Formula	Space group	Theory	Remark	Result
MgIn2Te4	I4/m	DFT (PBEsol)	doubtful	mean electronic relative permittivity 10.27; long-wavelength refractive index (mean over directions) 3.204
Si2CN4	Aea2	hybrid DFT (HSE06)	-	volume 13 Å³ per atom
ZnCdTi4O10	Amm2	optB86b-vdW	doubtful: it includes the strain energy of another functional's geometry	energy of mixing from ZnTi2O5 and CdTi2O5 in the Cmcm structure 7.639 meV/atom
Mg4CuAg3Al4	P2/m	DFT (r2SCAN)	-	mean distance from Cu to its 12 nearest neighbours 2.844 Å; mean distance from Ag to its 12 nearest neighbours 2.882 Å